Calculated properties

crystal & space group & functional & result \\
\hline
Zn$_{4}$NiLu & No. 187 & r2SCAN & resistivity times mean free path along worst axis 14.0 ×10⁻¹⁶ Ω m² \\
Ca3Ni7Pd2 & R-3m & r2SCAN & resistivity times mean free path along worst axis 23.4 ×10⁻¹⁶ Ω m²; spin polarisation of current 19 % \\